Computed values

PBE+U run on tetragonal O2 Ti1 in P4₂/nmc, no. 137 finished: lowest zone-center optical phonon frequency (negative if imaginary) = -86.72 cm^-1